Calculations on Fe₃Er₂Si₅ (P4/mnc) with r²SCAN yield a mean Er Bader volume of 14.4 Å³, a mean Fe Bader volume of 12.7 Å³ and a mean Si Bader volume of 15.3 Å³.

With r2SCAN+rVV10, we obtain for AuSeCl₇ (P2₁/c) a mean Au Bader volume of 20.4 Å³, a mean Se Bader volume of 14.6 Å³ and a mean Cl Bader volume of 29.1 Å³.

With r2SCAN+rVV10, we obtain for PtLa₆S₅ (C2/m) a mean La Bader volume of 22.4 Å³, a mean Pt Bader volume of 34.4 Å³ and a mean S Bader volume of 28.1 Å³.

Calculations on Ag3Cl3F (Cmcm) with r2SCAN+rVV10 yield a mean Ag Bader volume of 17.8 Å³, a mean Cl Bader volume of 24.5 Å³ and a mean F Bader volume of 15.6 Å³.

With r2SCAN+rVV10, we obtain for ErH2Cl (P-3m1) a mean Er Bader volume of 13.5 Å³, a mean H Bader volume of 7.1 Å³ and a mean Cl Bader volume of 27.6 Å³.

Calculations on GaSr₂TeSe₅ (Cmc2₁) with r2SCAN+rVV10 yield a mean Sr Bader volume of 19.6 Å³, a mean Ga Bader volume of 14.9 Å³, a mean Te Bader volume of 25.5 Å³ and a mean Se Bader volume of 33.1 Å³.

With r2SCAN+U, we obtain for NaMgNpCl6 (P-31c) a mean Na Bader volume of 10.0 Å³, a mean Mg Bader volume of 5.5 Å³, a mean Np Bader volume of 21.5 Å³ and a mean Cl Bader volume of 33.9 Å³.

Calculations on Ca₆Sr₂P (Fm3̄m) with r²SCAN yield a mean Sr Bader volume of 36.1 Å³, a mean Ca Bader volume of 31.2 Å³ and a mean P Bader volume of 48.5 Å³.

Calculations on SnBa₂OF₆ (Cc) with r²SCAN yield a mean Ba Bader volume of 23.4 Å³, a mean Sn Bader volume of 9.5 Å³, a mean O Bader volume of 14.1 Å³ and a mean F Bader volume of 14.9 Å³.

Calculations on Ir₄Sr₂SbAs₃ (P4̄m2) with r²SCAN yield a mean Sr Bader volume of 17.1 Å³, a mean Ir Bader volume of 22.3 Å³, a mean Sb Bader volume of 18.8 Å³ and a mean As Bader volume of 17.7 Å³.

With r2SCAN+rVV10, we obtain for Zn₂Ag₂Ca₃Sb₄ (P3̄m1) a mean Ca Bader volume of 14.8 Å³, a mean Ag Bader volume of 24.0 Å³, a mean Zn Bader volume of 18.6 Å³ and a mean Sb Bader volume of 37.5 Å³.

With r2SCAN+rVV10, we obtain for PaAsS₄ (C2) a mean Pa Bader volume of 19.1 Å³, a mean As Bader volume of 16.7 Å³ and a mean S Bader volume of 29.0 Å³.

With r²SCAN, we obtain for BiAl₂Ca₈ (Immm) a mean Ca Bader volume of 19.6 Å³, a mean Al Bader volume of 66.2 Å³ and a mean Bi Bader volume of 64.4 Å³.

Calculations on Fr2MoI6 (Fm-3m) with r2SCAN+U+rVV10 yield a mean Fr Bader volume of 42.4 Å³, a mean Mo Bader volume of 16.8 Å³ and a mean I Bader volume of 46.5 Å³.

Calculations on ScNb3Fe8 (R3m) with r²SCAN yield a mean Sc Bader volume of 10.2 Å³, a mean Nb Bader volume of 15.6 Å³ and a mean Fe Bader volume of 13.7 Å³.

With r²SCAN, we obtain for Sn₂Cu₅Ti (P4/mmm) a mean Ti Bader volume of 11.0 Å³, a mean Cu Bader volume of 13.5 Å³ and a mean Sn Bader volume of 19.1 Å³.

With r²SCAN, we obtain for Cu₅PdNi₆ (Immm) a mean Ni Bader volume of 11.0 Å³, a mean Pd Bader volume of 14.6 Å³ and a mean Cu Bader volume of 10.8 Å³.

Calculations on FeNi5 (Amm2) with r²SCAN yield a mean Fe Bader volume of 10.2 Å³ and a mean Ni Bader volume of 10.8 Å³.

Calculations on Rb2FePu3O12 (C2/m) with r2SCAN+U yield a mean Rb Bader volume of 31.0 Å³, a mean Fe Bader volume of 7.4 Å³, a mean Pu Bader volume of 13.9 Å³ and a mean O Bader volume of 16.2 Å³.

Calculations on Sn₃Pt₄ScBa₂ (P4̄m2) with r²SCAN yield a mean Ba Bader volume of 25.6 Å³, a mean Sc Bader volume of 12.7 Å³, a mean Pt Bader volume of 28.2 Å³ and a mean Sn Bader volume of 21.7 Å³.

Calculations on CuIrLa₂ (Amm2) with r²SCAN yield a mean La Bader volume of 23.4 Å³, a mean Ir Bader volume of 29.2 Å³ and a mean Cu Bader volume of 21.5 Å³.

Calculations on InMnAg₂S₄ (I4̄) with r²SCAN yield a mean Ag Bader volume of 21.7 Å³, a mean Mn Bader volume of 13.2 Å³, a mean In Bader volume of 18.8 Å³ and a mean S Bader volume of 27.3 Å³.

Calculations on C₁₀H₁₁F₃O₂S (P2₁) with r2SCAN+rVV10 yield a mean C Bader volume of 9.3 Å³, a mean H Bader volume of 6.0 Å³, a mean O Bader volume of 17.0 Å³, a mean S Bader volume of 15.3 Å³ and a mean F Bader volume of 15.4 Å³.

With r2SCAN+U, we obtain for CuV₂O₁₀P₂ (P2₁/c) a mean Cu Bader volume of 9.1 Å³, a mean V Bader volume of 7.3 Å³, a mean P Bader volume of 2.8 Å³ and a mean O Bader volume of 14.2 Å³.

With r2SCAN+rVV10, we obtain for Sr₃Na₃Sb₂As (P6̄2m) a mean Na Bader volume of 10.5 Å³, a mean Sr Bader volume of 22.6 Å³, a mean Sb Bader volume of 58.1 Å³ and a mean As Bader volume of 54.6 Å³.

Calculations on Cs6BaI8 (R-3) with r2SCAN+rVV10 yield a mean Cs Bader volume of 40.3 Å³, a mean Ba Bader volume of 29.1 Å³ and a mean I Bader volume of 58.7 Å³.

Calculations on Ir₄Mg (I4/m) with r²SCAN yield a mean Mg Bader volume of 4.6 Å³ and a mean Ir Bader volume of 16.9 Å³.

With r2SCAN+U, we obtain for FeNa₃O₄ (P2/c) a mean Na Bader volume of 7.8 Å³, a mean Fe Bader volume of 6.6 Å³ and a mean O Bader volume of 14.4 Å³.

Calculations on PdSrRaF₆ (Aea2) with r²SCAN yield a mean Ra Bader volume of 27.3 Å³, a mean Sr Bader volume of 17.2 Å³, a mean Pd Bader volume of 18.4 Å³ and a mean F Bader volume of 15.5 Å³.

With r2SCAN+rVV10, we obtain for PuZnRbTe₃ (Cmcm) a mean Rb Bader volume of 29.3 Å³, a mean Zn Bader volume of 16.7 Å³, a mean Pu Bader volume of 22.8 Å³ and a mean Te Bader volume of 46.7 Å³.

With r2SCAN+rVV10, we obtain for Pb₃Li₂Br₈ (C2/m) a mean Li Bader volume of 4.0 Å³, a mean Pb Bader volume of 25.2 Å³ and a mean Br Bader volume of 41.5 Å³.

With r²SCAN, we obtain for Pd5As (C2/m) a mean Pd Bader volume of 15.4 Å³ and a mean As Bader volume of 13.7 Å³.